Simulation summary

At the DFT (r2SCAN) level, ScFeP (scandium iron phosphide) (space group P-62m, hexagonal) shows a theoretical band gap of 0.00 eV.